Calculated properties

substitutionally H-doped MgZnO2 (Pmc21, 6.25% of O sites, 2.6×10²¹ cm⁻³), ordered alloy, periodic array of neutral dopants, site beside 2 Mg and 2 Zn, at the undoped r2SCAN lattice, site symmetry m, no spin-orbit coupling | LAK on r2SCAN geometries (remark: not checked against measurements; another form is close in energy, and other methods may prefer it) | ΔE_VBM (doped minus undoped, host cores aligned): -0.144 eV | spectral weight retained by the valence band edge: 80 % | H contribution to the valence band maximum: 0.0 % | ΔE_CBM (doped minus undoped, host cores aligned): 0.381 eV | retained spectral weight at the conduction band minimum (CBM): 91 % | H contribution to the conduction band minimum: 5.5 %
tetragonal strontium titanium oxide, Ru replacing Ti, spin state with total moment 2 μB for defect charge 0 and 1 μB for defect charge -1 | DFT-r2SCAN (remark: depends on the cell's size; may include a distortion of the host itself; such energies were too low in their lab check) | vertical excitation energy from the defect level to the CBM, initial charge state -1: 1.21 eV | classical (Franck-Condon) emission energy for radiative hole capture at charge -1: 1.09 eV